First-principles data

| formula | system | functional | remark | transition level above valence band of ZnO (+1/0) [eV] |
|---|---|---|---|---|
| near-interfacial O vacancy in the am-Al2O3/ZnO(11-20) heterostructure | 2.3 Å into the amorphous Al2O3 from interface 2, at a site bonded to 3 Al | TASK | one site in one model; not converged with the cell's size; the same calculation in HSE06 missed its lab check | 2.18 |